First-principles data

Q: What does PBEsol give for ZrHf7C2N2 (Pmm2, no. 25)?
A: The volume is 16 Å³ per atom.

Measurements on unstrained WSe2 (layer-type, P63/mmc) find a band gap of 1.2 eV.
Q: What does DD-RSH-CAM give for 2H-WSe2 (shear strain of +2.25% between the [1-100] and [11-20] directions)?
A: The theoretical band gap is 1.5 eV.

Q: What does PBEsol give for Ti2BaCaO6 (P4mm, no. 99) (at the lattice parameters of CaPbTi2O6)?
A: The elastic constant C33 is 58.93 GPa, the elastic constant C44 is 53.45 GPa, the Poisson's ratio (Hill average) is 0.282, the longitudinal speed of sound in a polycrystal is 5.662 km/s, the transverse speed of sound in a polycrystal is 3.119 km/s and the elastic Debye temperature is 451.1 K.

Task: estimate the PBEsol+DMFT result for AuFe2Zr3 (P4/mmm, no. 123).
Answer: largest lasting moment of a d shell in the paramagnet 0.330 μB, largest instantaneous moment of a d shell 1.725 μB and mass enhancement of the quasiparticles 1.260

Q: What does MACE-MPA-0 (machine-learned potential) give for AgIn3P2Se2 (P-4m2) (remark: without LO-TO splitting)?
A: The top optical phonon is 312 cm⁻¹.

Task: estimate the SCAN result for Mo2IrO6 (P-3m1) (at 7.5 GPa) (remark: not the ground state).
Answer: net moment 0.4 μB per atom

Q: What does TM give for Ti2MoSn (P42/mmc) (remark: doubtful: it includes the strain energy of another functional's geometry)?
A: The energy of formation is -0.3 eV per atom.

Task: estimate the r2SCAN result for Zr2HgGa (P4/mmm).
Answer: energy of formation -0.4 eV per atom

Q: What does r²SCAN+D3(BJ) give for C4H6O2Se2 (P-1)?
A: The lowest optical phonon at the zone centre (negative if imaginary) is 43.01 cm⁻¹.

Q: What does r2SCAN give for IrCs4S4 (C2/m, no. 12) (remark: not the ground state)?
A: The shear modulus (Hill average) is 7.34 GPa, the Young's modulus (Hill average) is 19.16 GPa, the largest spin moment on one atom is 1.379 μB, the Poisson's ratio (Hill average) is 0.305, the longitudinal speed of sound in a polycrystal is 2.449 km/s and the transverse speed of sound in a polycrystal is 1.297 km/s.

Task: estimate the PBEsol result for NbTa3Y4O16 (C2, no. 5).
Answer: hole mass (harmonic mean over directions) 1.798 m_e

Q: What does PBEsol give for MoCrHf2N2 (Amm2, no. 38)?
A: The volume is 13 Å³ per atom.

Q: What does HISS give for GdNiO2 (P4/mmm)?
A: The net moment is 2.0 μB per atom.

Task: estimate the PBEsol result for GaCuBeSe3 (Cc, no. 9) ((001) biaxial strain, ε = -0.5%).
Answer: volume 20 Å³ per atom

Task: estimate the HSE06 result for PtB (I4/mmm, no. 139).
Answer: density of states within about 0.2 eV of the Fermi level 0.072 states/eV per atom

Q: What does optB88-vdW give for 1T-NbSe2 (P-3m1, no. 164) (ε_[1-100] = -1.2%, uniaxial)?
A: The density of states within about 0.2 eV of the Fermi level is 0.604 states/eV per atom and the mean Fermi velocity is 4.517 10⁵ m/s.

Q: What does HSE06@PBE give for a two-dimensional (2D) nanosheet of WSeTe (remark: doubtful)?
A: The ionization potential is 4.7 eV.

Task: estimate the PBEsol result for Mn3BeTe4 (P-4m2, no. 115) (ε_[110] = +1.5%, uniaxial).
Answer: net moment 0.0 μB per atom

Task: estimate the PBEsol result for a two-dimensional (2D) nanosheet of VS2 (remark: without LO-TO splitting).
Answer: top optical phonon 454 cm⁻¹

Q: What does PBEsol give for ZnNiRhMn (Pmmm, no. 47)?
A: The volume is 12 Å³ per atom.

Task: estimate the r2SCAN result for AlLaBaO4 (I4mm, no. 107).
Answer: mean electron mass 0.64 electron masses

Q: What does SevenNet-l3i5 (machine-learned potential) give for KRuBi2O6 (R3)?
A: The elastic constant C44 is 23.34 GPa, the Poisson's ratio (Hill average) is 0.390, the longitudinal speed of sound in a polycrystal is 3.578 km/s, the transverse speed of sound in a polycrystal is 1.522 km/s and the elastic Debye temperature is 203.6 K.

Q: What does r2SCAN give for SiO2 (P6222) (-0.8% uniaxial strain along [0001])?
A: The energy relative to the unstrained cell is 0.318 meV/atom and the uniaxial stress, positive in tension is -0.829 GPa.

Q: What does HSE06 give for MgB2GeO6 (R-3, no. 148) (shear strain of +4.5% between the [1-100] and [0001] directions)?
A: The theoretical band gap is 6.6 eV.

Q: What does PBEsol give for CdPb3SSe3 (Imm2) (Imm2 order with 50% unlike pairs)?
A: The onset of strong absorption (10 per μm) is 1.396 eV, the reflectance at 589 nm is 51.61 %, the refractive index at 589 nm is 5.282, the extinction coefficient at 589 nm is 2.049, the refractive index at 193 nm is 1.068 and the extinction coefficient at 193 nm is 1.555.

Q: What does HSE06 give for Zn3MgS3Te (P3m1, no. 156) (remark: doubtful: it includes the strain energy of another functional's geometry)?
A: The energy of formation is -1.0 eV per atom.

Task: estimate the PBEsol result for CrPt6In (P4/mmm).
Answer: net moment 0.3 μB per atom

Task: estimate the TPSS result for AlRh7 (Fm-3m, no. 225) ((001) biaxial strain, ε = -2.25%).
Answer: density of states within about 0.2 eV of the Fermi level 0.973 states/eV per atom

Q: What does OFR2 give for Zr3Te (I-4)?
A: The density of states within about 0.4 eV of the Fermi level is 0.792 states/eV per atom.

Task: estimate the r2SCAN result for Ta5ZrB6 (C2/m, no. 12).
Answer: volume 12 Å³ per atom

Q: What does HSE06 give for Co2PtAl4 (R-3m)?
A: The volume is 13 Å³ per atom.

Q: What does r²SCAN+rVV10 give for Zr5SSe9 (P3m1, no. 156) (under 1.5 GPa)?
A: The volume is 24 Å³ per atom.